| Crystal | Symmetry | Case | Method | Remark | Result |
|---|---|---|---|---|---|
| Pd6AuSn12 | R-3 | - | r²SCAN+rVV10 | doubtful | average DOS within approximately ±0.4 eV of the Fermi level 0.459 states/eV per atom |
| HfOsAs | P31m | neutral Hf vacancy, 27-atom cell | DFT (r2SCAN) | - | average DOS within approximately ±0.4 eV of the Fermi level 0.340 states/eV per atom |
| Hf4IrAs | P4/mcc | - | hybrid DFT (HSE06) | - | average DOS within approximately ±0.4 eV of the Fermi level 0.656 states/eV per atom |
| Ta2Cu | Fmmm | - | BEEF-vdW | - | average DOS within approximately ±0.4 eV of the Fermi level 0.778 states/eV per atom |
| triclinic Ti3Al7 | P-1, triclinic | - | DFT (r2SCAN) | - | average DOS within approximately ±0.4 eV of the Fermi level 0.438 states/eV per atom |
| monoclinic Pd8SbP2 | C2/m, monoclinic | - | HISS | - | average DOS within approximately ±0.4 eV of the Fermi level 0.268 states/eV per atom |
| tetragonal La2Co3CuAs4 | P-4m2, tetragonal | Al dopant on an As site (AlAs) (site 2 of 3), 25% Al | r²SCAN+rVV10 | - | average DOS within approximately ±0.4 eV of the Fermi level 0.571 states/eV per atom; spin polarization P close to the Fermi level -10.53 %; total magnetic moment per cell 1.378 μB; maximum site-projected spin moment 1.674 μB |
| hexagonal Sc10Ga3As3 | P-62m, hexagonal | Zn dopant on a Ga site (ZnGa), 1 in 6 | DFT-PBEsol | - | average DOS within approximately ±0.4 eV of the Fermi level 0.808 states/eV per atom |
| rhombohedral RuNi3Si4 | R3, rhombohedral | Bi dopant on a Si site (BiSi) (next to 6 Ni, 1 Ru and 6 Si), 1 in 16 | hybrid DFT (HSE06) | - | average DOS within approximately ±0.4 eV of the Fermi level 0.231 states/eV per atom |
| rhombohedral BaSr3Pd2Au | R3m, rhombohedral | - | DFT-PBEsol | - | average DOS within approximately ±0.4 eV of the Fermi level 0.597 states/eV per atom; formation energy referenced to the R-3m phases of Sr4Pd2Au and Ba4Pd2Au 7.601 meV/atom |
| monoclinic Hf2Pt2Se5Te3 | Pm, monoclinic | Cl dopant on a Se site (ClSe) (site 3 of 5), 1 in 10 | r²SCAN+D3(BJ) | - | average DOS within approximately ±0.4 eV of the Fermi level 0.209 states/eV per atom |
| monoclinic Ti2NbAl9 | C2/m, monoclinic | - | SCAN | - | average DOS within approximately ±0.4 eV of the Fermi level 0.342 states/eV per atom |